First-principles data

Formula, Space group, System, Theory, Remark, κ_L at 200 K [W m⁻¹ K⁻¹], κ_L at 400 K [W m⁻¹ K⁻¹], κ_L at 600 K [W m⁻¹ K⁻¹]
4H-SiC, "P6₃mc, hexagonal", "point defect Fe_C, 4H, C(k) site, q = +1, 1 unpaired electron, off-site Fe resembling an interstitial next to a vacancy, phonon scattering by free carriers neglected, 1e20 defects/cm³, orientationally averaged", HSE06 (partly with r2SCAN force constants) + T-matrix and Boltzmann transport, "the same calculation in r2SCAN missed its lab check on dopants that give free carriers; the defect's scattering is probably a little low; leaves out scattering by the defect's spin or reorientation; may not be converged in the phonon mesh; from a small supercell, whose images affect the defect strongly", 255, 116, 81.4
InN, -, "point defect C_In, charge state +1, off-center C, free-carrier scattering neglected, defect concentration 1×10²⁰ cm⁻³, directionally averaged", r2SCAN + T-matrix and Boltzmann transport, this method missed its lab check on dopants that give free carriers; the defect's scattering is probably a little low, 32.2, 21.7, 17.1
beta-Si₃N₄, "P6₃/m, hexagonal", "point defect Sr_Si, defect charge -2, off-center Sr resembling an interstitial next to a vacancy, scattering by free carriers excluded, 1e20 defects per cm³, mean over crystal directions", r2SCAN + T-matrix and Boltzmann transport, this method missed its lab check on dopants that give free carriers; the defect's scattering is probably a little low; this method makes the pure crystal's conductivity far too high, 84.4, 51.6, 39.3
zinc-blende GaSb, F-43m, "N on Sb's site, neutral, 1e20 defects/cm³", PBEsol (partly with r2SCAN force constants) + T-matrix and Boltzmann transport, the same calculation in r2SCAN missed its lab check; the host's gap nearly or wholly closes in this functional; sensitive to a small gap between the defect's levels, 26.8, 14.4, 9.42